DFT results

rev-vdW-DF2 predicts that CuHfSiAs (P4/nmm, no. 129) has a magnetic moment of 0.00 μB per atom.
HSE predicts that YBO3 (R-3c) has a magnetic moment of 0.00 μB per atom.
r²SCAN gives Cu5Ti (F-43m, no. 216) a magnetic moment of 0.00 μB per atom.
r2SCAN+rVV10 gives CdSbAs (C2) a magnetic moment of 0.00 μB per atom.
r2SCANh gives trirutile Ta2MgO6 a magnetic moment of 0.00 μB per atom.
r²SCAN predicts that TlHgCa2 (Amm2, no. 38) has a magnetic moment of 0.00 μB per atom.
r2SCAN+rVV10 predicts that BiTl2SbTe4 (P2/m, no. 10) has a magnetic moment of 0.00 μB per atom.
r²SCAN predicts that Zn5La (P6/mmm, no. 191) has a magnetic moment of 0.00 μB per atom.
HSE predicts that GaMg2SbO6 (R3, no. 146) has a magnetic moment of 0.00 μB per atom.
r²SCAN predicts that Sc4Zn3Ga (Im-3m) has a magnetic moment of 0.00 μB per atom.
r²SCAN predicts that Bi3TeO9B (P63, no. 173) has a magnetic moment of 0.00 μB per atom.
r2SCAN+rVV10 predicts that GaAuTeS (Cc, no. 9) has a magnetic moment of 0.00 μB per atom.
r²SCAN predicts that CuGdO2 (R-3m, no. 166) has a magnetic moment of 0.00 μB per atom.
r²SCAN predicts that Zn3Ni12Hf (Im-3m, no. 229) has a magnetic moment of 0.27 μB per atom.
GGA-PBEsol gives Sc5Ge2Te2 (Cmce, no. 64) a magnetic moment of 0.00 μB per atom.
HSE predicts that Na2SO3 (P-3) has a magnetic moment of 0.00 μB per atom.
r2SCAN+rVV10 predicts that InAu2Mg7 (P4/mmm, no. 123) has a magnetic moment of 0.00 μB per atom.
r2SCAN+U gives PbCo2H3P3O9 (R3m, no. 160) a magnetic moment of 0.00 μB per atom.
r2SCAN+rVV10 predicts that Bi6SeO12 (R-3, no. 148) has a magnetic moment of 0.00 μB per atom.
r²SCAN gives Li2Cu2Si (R-3m) a magnetic moment of 0.00 μB per atom.
r2SCAN+rVV10 predicts that InMgAgS3 (Cm, no. 8) has a magnetic moment of 0.00 μB per atom.
GGA-PBEsol predicts that Sc2O (I41/amd) has a magnetic moment of 0.00 μB per atom.
r²SCAN predicts that Ir2NiYSi2 (Imma, no. 74) has a magnetic moment of 0.00 μB per atom.
PBE0 predicts that SnS2O6F2 (P21/c, no. 14) has a magnetic moment of 0.00 μB per atom.